Q: What does PBEsol give for YKSiSe₂S₂ [P2₁]?
A: The mixing energy relative to KYSiS₄ and KYSiSe₄ in the P21 structure is 4.328 meV per atom.